DFT results

compound	symmetry	system	method	IP [eV]
CaC4O4	I41/amd, no. 141	(110) surface plane, 9.7-Å-thick slab	PBEsol+D3(BJ)	6.64